Simulation summary

HSE06 predicts that a neutral B interstitial in Ba6AgN [R-3] (32-atom cell) has an electronic DOS in a window of about ±0.4 eV centered on the Fermi energy of 0.877 states/eV per atom.
HSE12s gives YNiAu [P2_1/c] an electronic DOS in a window of about ±0.4 eV centered on the Fermi energy of 0.499 states/eV per atom.
r2SCAN+D3(BJ)-ATM predicts that a neutral vacant phosphorus site (5-fold site) in Sc3Rh7P4 [C2/m] (periodic cell with 28 atoms) has an electronic DOS in a window of about ±0.4 eV centered on the Fermi energy of 0.464 states/eV per atom.
HISS gives V6RhCo [Pm-3] an electronic DOS in a window of about ±0.4 eV centered on the Fermi energy of 0.414 states/eV per atom.
HSE06 gives Mg substituting for Zn (site 2 of 3) in La2Zn4Al3Si [C222] (1 in 12) an electronic DOS in a window of about ±0.4 eV centered on the Fermi energy of 0.239 states/eV per atom.
HSE06 gives Hf6TeS [I222] an electronic DOS in a window of about ±0.4 eV centered on the Fermi energy of 0.516 states/eV per atom and an excess enthalpy over a mechanical mixture of I-4 Hf3Te and I-4 Hf3S of 24.41 meV atom⁻¹.
rVV10 gives a ruthenium atom occupying a tantalum lattice site (site 2 of 2) in 4Hb-TaSe2 [P6_3/mmc] (site fraction 1/12) an electronic DOS in a window of about ±0.4 eV centered on the Fermi energy of 0.422 states/eV per atom.
rVV10 gives an arsenic atom occupying a selenium lattice site (site 7 of 8) in ordered TaW0.5Mo0.5Se4 [P1] (site fraction 1/16) an electronic DOS in a window of about ±0.4 eV centered on the Fermi energy of 0.576 states/eV per atom.
HSE06 gives Cs substituting for Ba in BaSi2 [P6/mmm] (1 in 12) an electronic DOS in a window of about ±0.4 eV centered on the Fermi energy of 0.435 states/eV per atom.
r2SCAN+rVV10 gives a gold atom occupying a nickel lattice site (site 3 of 4) in Co3PdNi4 [R3m] (25% Au substitution) an electronic DOS in a window of about ±0.4 eV centered on the Fermi energy of 1.009 states/eV per atom, a spin polarization P close to the Fermi level of -71.45 %, a total spin magnetic moment of the cell of 8.171 μ_B and a maximum spin magnetic moment on a single atom of 2.089 μ_B.
r2SCAN+SOC gives ordered YAs0.75Sb0.25 [Cmmm] an electronic DOS in a window of about ±0.4 eV centered on the Fermi energy of 0.100 states/eV per atom.
mBEEF gives ZrS [P4/nmm] an electronic DOS in a window of about ±0.4 eV centered on the Fermi energy of 0.570 states/eV per atom.
r2SCAN predicts that a boron atom occupying a nitrogen lattice site (next to 3 Hf and 3 Zr) in HfZrNbN2 [R3m] (7.14% B substitution) has an electronic DOS in a window of about ±0.4 eV centered on the Fermi energy of 0.334 states/eV per atom.
PBEsol gives a zinc atom occupying a magnesium lattice site in MgCe2Si2 [P4/mbm] (site fraction 1/6) an electronic DOS in a window of about ±0.4 eV centered on the Fermi energy of 3.218 states/eV per atom, a total spin magnetic moment of the cell of 6.575 μ_B and a maximum spin magnetic moment on a single atom of 0.494 μ_B.
LDA predicts that an aluminum atom occupying an indium lattice site (site 3 of 3) in Sc3In5 [Cmmm] (site fraction 1/20) has an electronic DOS in a window of about ±0.4 eV centered on the Fermi energy of 0.653 states/eV per atom.
r2SCAN predicts that a rhodium atom occupying a niobium lattice site in D022 NbAl3 [I4/mmm] (site fraction 1/9) has an electronic DOS in a window of about ±0.4 eV centered on the Fermi energy of 0.172 states/eV per atom.
SOGGA predicts that Pt5Pd3 [R-3m] has an electronic DOS in a window of about ±0.4 eV centered on the Fermi energy of 1.585 states/eV per atom.
PBEsol predicts that Ca2RhAu3Ga4 [P-4m2] has an electronic DOS in a window of about ±0.4 eV centered on the Fermi energy of 0.417 states/eV per atom.
r2SCAN+rVV10 predicts that a tantalum atom occupying a molybdenum lattice site in MoNi7 [Fm-3m] (site fraction 1/4) has an electronic DOS in a window of about ±0.4 eV centered on the Fermi energy of 1.058 states/eV per atom, a spin polarization P close to the Fermi level of -35.28 %, a total spin magnetic moment of the cell of 7.83 μ_B and a maximum spin magnetic moment on a single atom of 0.948 μ_B.
SOGGA predicts that SnAsTe3 [P-1] has an electronic DOS in a window of about ±0.4 eV centered on the Fermi energy of 0.379 states/eV per atom.
HSE06 predicts that Hf4NiAl [P4/mcc] has an electronic DOS in a window of about ±0.4 eV centered on the Fermi energy of 0.890 states/eV per atom.
PBEsol gives Al4BN2As3 [Cm] an electronic DOS in a window of about ±0.4 eV centered on the Fermi energy of 0.154 states/eV per atom.
WC gives a neutral vacant titanium site in LaTi2Zn9 [C2/m] (periodic cell with 36 atoms) an electronic DOS in a window of about ±0.4 eV centered on the Fermi energy of 0.544 states/eV per atom, a spin polarization P close to the Fermi level of -3.45 %, a total spin magnetic moment of the cell of 5.791 μ_B and a maximum spin magnetic moment on a single atom of 1.067 μ_B.
PBEsol predicts that a neutral arsenic self-interstitial in Sc5TiAs6 [C2/m] (periodic cell with 36 atoms) (remark: doubtful: the cell isn't fully relaxed) has an electronic DOS in a window of about ±0.4 eV centered on the Fermi energy of 0.347 states/eV per atom.
HSE06 predicts that a neutral vacant francium site in FrGaP [Immm] (periodic cell with 30 atoms) has an electronic DOS in a window of about ±0.4 eV centered on the Fermi energy of 0.159 states/eV per atom.
PBEsol predicts that a neutral rhodium-on-germanium antisite in CaRh2GaGe [I4mm] (periodic cell with 25 atoms) has an electronic DOS in a window of about ±0.4 eV centered on the Fermi energy of 0.474 states/eV per atom.
HSE06 predicts that a gallium atom occupying a germanium lattice site in ZrCuGe [I4/mmm] (10% Ga substitution) has an electronic DOS in a window of about ±0.4 eV centered on the Fermi energy of 0.276 states/eV per atom.
rev-vdW-DF2 predicts that SrCa2In2Ge [Cmcm] has an electronic DOS in a window of about ±0.4 eV centered on the Fermi energy of 0.508 states/eV per atom.
r2SCAN gives a neutral vacant gallium site (site 3 of 8) in ordered GaAs0.375Sb0.625 [Pm] (periodic cell with 32 atoms) an electronic DOS in a window of about ±0.4 eV centered on the Fermi energy of 0.257 states/eV per atom.
HSE06+D3(BJ) gives Hf3S5Te [P3m1] (remark: doubtful) an electronic DOS in a window of about ±0.4 eV centered on the Fermi energy of 0.138 states/eV per atom.
PBEsol gives Ca2MgRuO6 [C2/m] an electronic DOS in a window of about ±0.4 eV centered on the Fermi energy of 0.373 states/eV per atom, a spin polarization P close to the Fermi level of 55.66 % and a maximum spin magnetic moment on a single atom of 1.067 μ_B.
r2SCAN+SOC predicts that Ba3AuGa [Fmmm] has an electronic DOS in a window of about ±0.4 eV centered on the Fermi energy of 0.774 states/eV per atom.